Calculated properties

compound & space group & case & method & remark & result \\
\hline
Cd4SeS3 & R3m, rhombohedral & V(Cd) center, crystallographic site 3a located at 0, 0, 0 & r2SCAN+rVV10 with HSE06 band edges & further charges may be stable & transition level above valence band (-1/-2) 1.22 eV; transition level below conduction band (-1/-2) 0.50 eV \\
ilmenite-type CdGeO3(10-11) slab & - & O-terminated, with Ge beneath, from the bulk band edges & r²SCAN & - & electron affinity 5.82 eV \\
SrPdO3 & C2221 & (111) surface, ending in O over SrO, from the bulk band edges & HSE & - & ionization potential 6.10 eV \\
HfTe5 & Cm, monoclinic & - & r2SCAN+rVV10 & - & layer thickness between outermost nuclei 4.02 Å; layer spacing in the crystal 7.06 Å; shortest contact between layers 4.02 Å \\
MgMoN2 & P63/mmc, hexagonal & - & r2SCAN with HSE06 band edges & - & p type limit above valence band -1.75 eV; n type limit below conduction band -0.32 eV \\
YTixV1−xO3 (x = 0.75) & Pnma, orthorhombic & random solid solution & r2SCAN+U & - & formation energy -3.52 eV/atom \\
Cu2ZnSiTeS3 & Cm & (110) surface, ending in half a plane of Zn over Te, from the bulk band edges & HSE & - & electron affinity 2.97 eV \\
CuAsO4 & No. 12 & praseodymium dopant on a copper site, in equilibrium with the phases into which the crystal would decompose & r2SCAN+rVV10 with HSE06 band edges & further charges may be stable & formation energy with Fermi level at valence band top (charge 0) 1.86 eV \\
perovskite CaPbO3(001) slab & - & terminated by 2 O, with O beneath & r²SCAN & - & tensile surface stress averaged over directions 1.4 N/m \\
Ca7NbSi2N9(111) slab & P21/m, monoclinic & N-terminated, with 5 Ca beneath, from the bulk band edges & r²SCAN & - & ionization potential 3.18 eV \\
InTi4N3 & P63/mmc & (10-10) surface, ending in In (out of InTi2N2) over 2 Ti (out of Ti4N2), 2 N (out of InTi2N2), InTi2 (out of InTi2N2), Ti2N2 (out of Ti4N2), Ti2N2 (out of InTi2N2) and InTi2N2 & r²SCAN & - & surface energy 1.84 J/m2 \\
SrZnSb2(100) slab & Pnma, orthorhombic & terminated by a half layer of Sr, with 2 Sb beneath & r2SCAN+rVV10 & - & work function 1.93 eV \\
majindeite (Mg2Mo3O8) & - & V(Mg) center, 2b site (1/3, 2/3, 0) & HSE & - & transition level above valence band (-1/-2) 1.00 eV; transition level below conduction band (-1/-2) 0.91 eV \\
AgInS2 & Pna21, orthorhombic & Ni(In) center, in the growth environment that most promotes this defect & r2SCAN with HSE06 band edges & further charges may be stable & formation energy with Fermi level at valence band top (charge 0) 0.86 eV; formation energy with Fermi level at valence band top (charge -1) 1.81 eV; formation energy with Fermi level at valence band top (charge -2) 4.15 eV \\
SbTe2Se6(40-1) slab & C2/m, monoclinic & Se-terminated, with Te, Se, Se and Sb beneath & r2SCAN+rVV10 & - & tensile surface stress averaged over directions 0.0 N/m \\
Ba2GeP2(010) slab & P21/c, monoclinic & Ba-terminated, with Ba and 2 P beneath, from the bulk band edges & HSE & - & electron affinity 1.72 eV \\
BiPS4 & Ibca, orthorhombic & Bi(i) center, in the growth environment that most promotes this defect & r2SCAN+rVV10 with HSE06 band edges & further charges may be stable; From another starting structure this defect rearranged the whole cell, so a lower form exists, its energies are upper limits, and its levels may be wrong & formation energy with Fermi level in mid gap 0.05 eV \\
LiTaO3 & R3c & Zn migration by the interstitial mechanism, rhombohedral, charge +2 & r²SCAN & - & migration barrier (within the (0 0 1) plane) 1.87 eV; upper bound on the migration barrier (in all three dimensions) 2.21 eV \\
BaRu2P2 & I4/mmm & (103) surface, ending in Ru over BaP2 & r²SCAN & - & surface energy 1.29 J/m2 \\
CuAlxIn1−xS2 (x = 0.5) & I-42d, tetragonal & random solid solution & HSE & - & calculated band gap 1.94 eV \\
GaBr2(100) slab & Pnna, orthorhombic & Ga-terminated, with a half layer of Br and 2 Br beneath, from the bulk band edges & HSE & - & ionization potential 6.52 eV \\
Pd3P2S8 & P-3m1, trigonal & O(S) center, 2d position, fractional coordinates 1/3, 2/3, 0.6, growth conditions that best promote this defect & r2SCAN+rVV10 with HSE06 band edges & - & formation energy with Fermi level at valence band top (charge 0) 0.30 eV; formation energy with Fermi level at valence band top (charge -2) 6.41 eV \\
K2HfF6(110) slab & Fm-3m, cubic & terminated by 2 F, with K2HfF2 beneath & r²SCAN & - & outer atoms move out from slab middle (F) -0.13 Å \\
VOTe & Pmmn, orthorhombic & - & r2SCAN+rVV10 & - & states at Fermi level with spin-orbit coupling 0.32 per eV per atom \\
Cu6As4S9 & P1 & Fe on As's site, site 1a at 0.87 0.29 0.37, in the growth that favours it most & r2SCAN with HSE06 band edges & further charges may be stable & formation energy with Fermi level at valence band top (charge -1) 1.48 eV; formation energy with Fermi level at valence band top (charge -2) 2.29 eV; formation energy with Fermi level at valence band top (charge -3) 3.77 eV \\
V3Zn2(101) slab & I4/mmm, tetragonal & Zn-terminated, with V beneath & r²SCAN & - & surface energy 2.27 J/m2 \\
2H-MoS2 & - & nearest-neighbor O(S)–Re(Mo) pair & r²SCAN & the donor level of Re_Mo is probably too deep & binding energy (positive if they attract) (O_S(0) + Re_Mo(+1) → O_S–Re_Mo(+1)) -0.18 eV; binding energy (positive if they attract) (O_S(0) + Re_Mo(0) → O_S–Re_Mo(0)) -0.12 eV \\
TbRhZn & Pnma, orthorhombic & Si in dilute solid solution & r²SCAN & it replaces Zn & heat of solution at saturation 0.36 eV; change of volume -1.0 Å³ per solute atom \\
BaTi4O9 & Pmmn & - & r²SCAN & - & formation energy -3.37 eV/atom \\
CdZn3Se4(100) slab & Amm2, orthorhombic & Zn2Se2-terminated, with CdZnSe2 beneath, from the bulk band edges & HSE & - & ionization potential 6.22 eV \\
Zn2P2S6 & C2/m, monoclinic & F(S) center, Wyckoff 8j, (x, y, z) = (0.25, 0.33, 0.25), defect E_f minimized over growth conditions & r2SCAN+rVV10 with HSE06 band edges & - & formation energy with Fermi level at valence band top (charge +1) -0.32 eV; formation energy with Fermi level at valence band top (charge -1) 2.48 eV \\
Mg4TeSe3 & R3m & - & r2SCAN+rVV10 & - & volume 27.8 Å³/atom \\